r2SCAN+rVV10 gives a sheet of TaWS2Te2 [Cm] (1 layer) (remark: doubtful) a work function Φ of 5.68 eV.

PBE predicts that a (10-10)-oriented NiAs-type chromium monotelluride surface (10.7 Å thick film) has a work function Φ of 4.47 eV.

r2SCAN gives a (100)-oriented Ru2CuAl6 surface [#12] (8.4 Å thick film) a work function Φ of 3.87 eV.

PBEsol predicts that a (111)-oriented gold surface (14.1 Å thick film) has a work function Φ of 5.33 eV. As measured, it has a work function of 5.3 eV (single crystal, (111) face).

PBE gives the (100) surface of GaSb [I-4m2] (10.9 Å film) a work function Φ of 4.29 eV. In experiments on GaSb (F-43m), the work function is 4 eV (single crystal, (100) face, p-type).

PBE predicts that Bi substituting for Nb in a sheet of NbSe2 (14.3% Bi) has a work function Φ of 5.54 eV.

PBEsol predicts that the (010) surface of HfPtSi [Pnma] (3.9 Å film) has a work function Φ of 4.52 eV.

PBE gives a (010)-oriented IrNiSi2 surface [#26] (17.9 Å thick film) a work function Φ of 4.67 eV.

HSE06 predicts that the (001) surface of Hg2As3I [C2/c] (12.5 Å film) has a work function Φ of 4.40 eV.

PBE gives a (111)-oriented Al3Ag surface [#221] (9.4 Å thick film) a work function Φ of 4.08 eV.

PBE+D3 gives a (110)-oriented aluminum antimonide surface (6.5 Å thick film) a work function Φ of 4.77 eV. In experiments on it, the work function is 4.86 eV (single crystal, (110) face, p-type, cleaved facet).

PW91 predicts that the (010) surface of RhIrO4 [Cmmm] (9.7 Å film) has a work function Φ of 6.30 eV.